Calculated properties

Calculations on monoclinic benzene (C6H6) [P21/c] (biaxial ε∥ = +1.5%, (001) plane) with HSE06+D3 yield a first-shell C bond distance (max.) of 1.083 Å and a strain along the (001) plane normal of -1.718 %.
With GAM, we obtain for FeCuGe [Cmcm] (on the lattice of FeCuSi) an electronic density of states near the Fermi level (within about 0.4 eV) of 0.489 states/eV per atom and a highest spin moment of any atom of 2.166 Bohr magnetons.
Calculations on VHg [P21/m] with MACE-MPA-0 (machine-learned potential) yield a mean atomic volume of 18 A^3/atom.
With DFT-PBEsol, we obtain for V2Co3Ni [C2] an electronic density of states near the Fermi level (within about 0.2 eV) of 1.326 states/eV per atom, a spin polarization around the Fermi energy of -29.84 % and a highest spin moment of any atom of 0.760 Bohr magnetons.
With SevenNet-0 (machine-learned potential), we obtain for WP4 [C2/c] a G_VRH of 14.13 GPa, an isotropic Young's modulus in the Voigt–Reuss–Hill (VRH) scheme of 40.70 GPa, a Poisson's ratio (Voigt–Reuss–Hill average) of 0.440, a polycrystalline longitudinal elastic wave velocity vl of 4.577 km/s, an aggregate shear-wave velocity VS of 1.501 km/s and an elastic Debye temperature θD of 200.6 K.
Calculations on Hf4SnC2As [P-6m2] with MACE-MPA-0 (machine-learned potential) yield a G_VRH of 93.92 GPa, an isotropic Young's modulus in the Voigt–Reuss–Hill (VRH) scheme of 235.9 GPa, a C11 of 273.3 GPa, a C12 of 107.3 GPa, a C13 of 104.7 GPa and a C33 of 268.7 GPa.
With DFT-r2SCAN, we obtain for Cu5Ge [R32] (uniaxial [11-20] strain of +1.5%) an electronic density of states near the Fermi level (within about 0.2 eV) of 0.276 states/eV per atom, a strain energy Es of 1.049 meV atom⁻¹ and a uniaxial stress (+ tensile, − compressive) of 1.882 GPa.
With DFT-PBEsol, we obtain for rutile niobium dioxide a heat of formation of -2.6 eV/atom. When NbO2 (P42/mnm) is measured, the formation enthalpy is -2.75 eV/atom (rutile type).
With MS-B86bl, we obtain for Sc4Bi3Se [Pm-3m] (Immm configuration, 50% heteroatomic pairs) an electronic density of states near the Fermi level (within about 0.4 eV) of 0.378 states/eV per atom.
Calculations on Ni4Cu3 [I4/mmm] (biaxial ε∥ = -0.75%, (001) plane) with DFT-HSE06 yield an electronic density of states near the Fermi level (within about 0.2 eV) of 0.372 states/eV per atom, a spin polarization around the Fermi energy of -45.74 % and a highest spin moment of any atom of 0.932 Bohr magnetons.
Calculations on Mn2CrSiS6 [R3] with PBEsol+DMFT yield a largest lasting magnetic moment of any d shell in the paramagnetic regime of 4.148 Bohr magnetons and a largest instantaneous d-shell magnetic moment of 4.240 Bohr magnetons.
With DFT-r2SCAN, we obtain for CrV2ZnN [P4/mmm] (in the unit cell of CrFe2ZnN) (remark: doubtful) a compression modulus of 216 GPa.
Calculations on layered perovskite Sr2MoO4 (uniaxial [001] strain of +2%) with DFT-HSE06 yield an electronic density of states near the Fermi level (within about 0.2 eV) of 0.138 states/eV per atom.
With PET-OMat-S (machine-learned potential), we obtain for TiPdCuIn [F-43m] a lowest optical-branch frequency at the BZ center (negative for an imaginary mode) of 108.4 1/cm.
With DFT-HSE06, we obtain for Rb2K2ZnBi2 [R-3m] (on the lattice of Cs2K2ZnBi2) a calculated lowest direct bandgap of 0.909 eV.
With DFT-PBEsol, we obtain for Mg3Lu4Al [P4/mmm] an electronic density of states near the Fermi level (within about 0.2 eV) of 0.829 states/eV per atom, a G_VRH of 29.73 GPa, an isotropic Young's modulus in the Voigt–Reuss–Hill (VRH) scheme of 74.90 GPa, a C11 of 70.99 GPa, a C12 of 40.34 GPa and a C13 of 46.04 GPa.
With DD-RSH-CAM, we obtain for C20H14N2 [P-1] (at 1 GPa) a calculated band-gap energy of 3.7 eV.
Calculations on Ta2Si (ditantalum silicide) [I4/mcm] (uniaxial [110] strain of +2.4%) with r2SCAN+SOC yield a mean atomic volume of 16 A^3/atom.
Calculations on SrO (strontia) [P63/mmc] (under biaxial strain of +2% in the (11-20) plane, other dimensions fixed) with DFT (LDA) (remark: doubtful) yield a me* of 0.70 m_0. Measurements on unstrained SrO (Fm-3m) find an electron mass of 0.77 m_e (polaron, Hall mobility).
With r2SCAN+D3(BJ), we obtain for ordered Bi2S1.5Te1.5 [Cm] (biaxial ε∥ = -1.5%, (0001) plane) a first-shell Te bond distance (max.) of 3.010 Å and a strain along the (0001) plane normal of 1.600 %.
Calculations on LiNi5 [P-62m] with LAK (remark: doubtful: it includes the strain energy of another functional's geometry) yield a heat of formation of 0.1 eV/atom.
With DFT-r2SCAN, we obtain for CrPd2PtNi4 [P4/mmm] (remark: not the ground state) a net magnetization of 0.8 μB/atom.
Calculations on Ag2Al3 [P-3m1] with DFT-r2SCAN yield an electronic density of states near the Fermi level (within about 0.2 eV) of 0.270 states/eV per atom.
Calculations on ZrNbGaC [P-3m1] (P3m1 configuration, 0% heteroatomic pairs) with SG4 yield an electronic density of states near the Fermi level (within about 0.4 eV) of 0.369 states/eV per atom.